DFT results

PBEsol on r²SCAN geometries gives Au_Ti in a-Ti₄₂C₁₇N₄₁ (avg. over sites) (remark: not checked against measurements; a learned potential made the glass; some hops differ from the host atom's; some hops don't start from their lowest state; only 2 sites gave a value; sites were chosen for an easy hop of the host's atom) a difference in vacancy-mediated diffusion activation energy from Ti self-diffusion, taken as barrier difference less vacancy binding energy of -1.61 eV.
DFT-r2SCAN predicts that Cu_Ti in a-Ru₅₀Ti₅₀ (avg. over sites) (remark: this method missed its lab check; a learned potential made the glass; only 1 site gave a value; sites were chosen for an easy hop of the host's atom) has a difference in vacancy-mediated diffusion activation energy from Ti self-diffusion, taken as barrier difference less vacancy binding energy of -0.13 eV.
RPBE on r²SCAN geometries gives Na_Ti in a-TiSi (avg. over sites) (remark: not checked against measurements; a learned potential made the glass; only 1 site gave a value; sites were chosen for an easy hop of the host's atom) a difference in vacancy-mediated diffusion activation energy from Ti self-diffusion, taken as barrier difference less vacancy binding energy of -0.84 eV.
RPBE on r²SCAN geometries predicts that Ta_Ti in a-Ti₄₂Si₈N₅₀ (avg. over sites) (remark: not checked against measurements; a learned potential made the glass; other atoms move most in some hops; sites were chosen for an easy hop of the host's atom) has a difference in vacancy-mediated diffusion activation energy from Ti self-diffusion, taken as barrier difference less vacancy binding energy of 0.26 eV.
DFT-r2SCAN gives Zn_Ti in a-Ti₄₂C₁₇N₄₁ (avg. over sites) (remark: not checked against measurements; a learned potential made the glass; some hops end in hardly any well; other atoms move most in some hops; some hops differ from the host atom's; sites were chosen for an easy hop of the host's atom) a difference in vacancy-mediated diffusion activation energy from Ti self-diffusion, taken as barrier difference less vacancy binding energy of -1.31 eV.
PBEsol on r²SCAN geometries gives Mo on Ti's site in amorphous Ti35Al15N50 (mean over sites) (remark: not checked against measurements; a learned potential made the glass; the electronic state varies in some hops; some hops differ from the host atom's; sites were chosen for an easy hop of the host's atom) a difference in vacancy-mediated diffusion activation energy from Ti self-diffusion, taken as barrier difference less vacancy binding energy of 0.32 eV.
RPBE on r²SCAN geometries gives Sn_Ti in a-Ti₄₂Si₈N₅₀ (avg. over sites) (remark: not checked against measurements; a learned potential made the glass; some hops differ from the host atom's; other atoms move most in some hops; sites were chosen for an easy hop of the host's atom) a difference in vacancy-mediated diffusion activation energy from Ti self-diffusion, taken as barrier difference less vacancy binding energy of -1.04 eV.
DFT-r2SCAN predicts that Al_Ti in a-TiSi (avg. over sites) (remark: not checked against measurements; a learned potential made the glass; some hops end in hardly any well; some hops differ from the host atom's; sites were chosen for an easy hop of the host's atom) has a difference in vacancy-mediated diffusion activation energy from Ti self-diffusion, taken as barrier difference less vacancy binding energy of -0.62 eV.
DFT-r2SCAN gives Si_Ti in a-Ti₄₂Si₈N₅₀ (avg. over sites) (remark: not checked against measurements; a learned potential made the glass; some hops differ from the host atom's; other atoms move most in some hops; sites were chosen for an easy hop of the host's atom) a difference in vacancy-mediated diffusion activation energy from Ti self-diffusion, taken as barrier difference less vacancy binding energy of -0.07 eV.
PBEsol on r²SCAN geometries gives Rh_Ti in a-Ru₅₀Ti₅₀ (avg. over sites) (remark: the same calculation in r2SCAN missed its lab check; a learned potential made the glass; only 1 site gave a value; sites were chosen for an easy hop of the host's atom) a difference in vacancy-mediated diffusion activation energy from Ti self-diffusion, taken as barrier difference less vacancy binding energy of 0.13 eV.
RPBE on r²SCAN geometries gives Ag on Ti's site in amorphous Ti42Si8N50 (mean over sites) (remark: not checked against measurements; a learned potential made the glass; some hops differ from the host atom's; other atoms move most in some hops; sites were chosen for an easy hop of the host's atom) a difference in vacancy-mediated diffusion activation energy from Ti self-diffusion, taken as barrier difference less vacancy binding energy of -0.64 eV.
DFT-r2SCAN gives Sn_Ti in a-Ti₄₂C₁₇N₄₁ (avg. over sites) (remark: not checked against measurements; a learned potential made the glass; some hops differ from the host atom's; some hops end in hardly any well; sites were chosen for an easy hop of the host's atom) a difference in vacancy-mediated diffusion activation energy from Ti self-diffusion, taken as barrier difference less vacancy binding energy of -1.46 eV.